monoclinic ZrO₂, point defect V_O, S = 1/2 center of charge -1 and roughly C1 symmetry, on the O site coordinated by 4 Zr at 2.21 Å on average by DD-PBE0 on HSE06 geometries -> net spin on all the O atoms 0.27 electrons, net spin on all the Zr atoms 0.73 electrons
wurtzite ZnO (space group P6₃mc), point defect Ru_Zn, spin-1/2 center with charge +3, near-Cs symmetry by r2SCAN on HSE06 geometries -> net spin on all the O atoms 0.29 electrons, net spin on all the Ru atoms 0.67 electrons, net spin on all the Zn atoms 0.03 electrons
rutile SnO₂, point defect V_Sn, -1 charge state, S = 1/2, symmetry close to C1 by PBEsol on HSE06 geometries (remark: the state is in doubt) -> net spin on all the O atoms 1.00 electrons, net spin on all the Sn atoms -0.01 electrons